First-principles data

Ge(100)-(2×1), with one SH and one H on each dimer, and every SH on the same side of the row, band of the antisymmetric C-H stretch of CH3 bonded to Si (6 modes per cell) at the reacting site after the step S-H* + SiMe3(NMe2) → S-SiMe3* + HNMe2, 1.3 nm² cell | DFT-PBEsol (remark: not checked against measurements; the product may have lower forms; rough, from few k-points) | in-plane IR intensity per cell (x + y) 18 km/mol
TMS-functionalized SiO₂(101) (α-cristobalite, 2.4 OTMS and 2.4 OH per nm²), band of the symmetric Si-C stretch of CH3 bonded to Si (mixed with the symmetric Si-O stretch of O bonded to two Si; 4 modes per cell), 1.6 nm² supercell | DFT-PBEsol (remark: not checked against measurements; one of several forms of this termination; less sure, as it couples to atoms that were held) | infrared intensity I_⊥ (per cell, field perpendicular to the surface plane) 17 km/mol
amorphous InGaZnO4 with 6.9 OH per nm², band of the bend of OH bonded to two Zn (the lower in wavenumber of 2 such; one mode per cell) at the reacting site after the step O-H* + HfCl4 → O-HfCl3* + HCl, 1.2 nm² cell | r2SCAN+rVV10 (remark: not checked against measurements; one small patch, and a learned potential made the glass; the product may have lower forms) | infrared intensity I_⊥ (per cell, field perpendicular to the surface plane) 0.3 km/mol
Si(111), with one CH3 on each top Si atom, band of the Si-C stretch of CH3 bonded to Si (9 modes per cell), 1.2 nm² cell | rev-vdW-DF2 (remark: not checked against measurements) | infrared intensity I_⊥ (per cell, field perpendicular to the surface plane) 23 km/mol
clean monoclinic HfO₂(-111) surface, band of the symmetric N-C stretch of CH3 bonded to N (mixed with the Si-O stretch of O bonded to two Hf and Si; the higher in wavenumber of 2 such; one mode per cell) at the reacting site after the step SiMe2(NMe2)2 → SiMe2(NMe2)* + NMe2*, 1.3 nm² supercell | r2SCAN+rVV10 (remark: not checked against measurements; the product may have lower forms) | infrared intensity I_⊥ (per cell, field perpendicular to the surface plane) 130 km/mol
(0001) face of beta-Si₃N₄ carrying 6.0 NH₂ sites and 6.0 NH sites per nm², band of the rock of CH3 bonded to O (4 modes per cell) at the reacting site after the step N-H* + SiPh(OMe)3 → N-SiPh(OMe)2* + MeOH, 1.5 nm² supercell | DFT-PBEsol (remark: not checked against measurements; the product may have lower forms; rough, from few k-points) | in-plane IR intensity per cell (x + y) 160 km/mol
Ru(0001) covered by a quarter monolayer of hcp-hollow O in a (2×2) structure, band of the rock of CH3 bonded to Al (mixed with the rock of CH3 bonded to Al and Ru; Al-C stretch of CH3 bonded to Al; the higher in wavenumber of 2 such; one mode per cell) at the reacting site after the step AlMe3 → AlMe2* + Me*, 1.0 nm² supercell | rev-vdW-DF2 (remark: not checked against measurements; the product may have lower forms) | infrared intensity I_⊥ (per cell, field perpendicular to the surface plane) 42 km/mol